HSE06 hybrid DFT run on 4H-SiC (P63mc), C on Si's site next to Cl on C's site, 4H polytype, charge 0, spin 1/2, on the hexagonal site of C and the quasi-cubic site of Si, about Cs symmetry, nucleus: Si with 4 C at 1.88 to 1.91 Å and 1 Si at 2.65 Å, 2.65 Å from the atom with the most spin, mean of 2 alike finished: net spin within the atom's Voronoi cell = 0.058 electrons, integrated s spin density inside the atomic PAW sphere = 0.002 electrons, net p-electron spin within the atom's projector augmented-wave sphere = 0.002 electrons, d-orbital spin population in the atom's PAW sphere = 0.015 electrons
LC-ωPBE-D3(BJ)/SMD//B3LYP-D4 run on Sn–O bond cleavage in Sn(OH)₃-OSn(OH)₂CH₃ (tin-oxo photoresist cluster model) by H₃PO₄ in aqueous solution, 3 additional explicit waters, etchant concentration 1 mol L⁻¹, via initial coordination of the entering ligand to the metal, not the lowest route located (remark: this method missed its lab check; rough, as a constrained structure stands in for a saddle; the metal has fewer neighbors than in many solids, so may react far more easily than its film; the metal may hold too few waters; ωB97M-V's barriers on metals are below measured ones; forms with a further bridge, which can be much lower, were left out) finished: ΔG‡(25 °C, largest rise from reactants or any earlier minimum) = 43.2 kJ/mol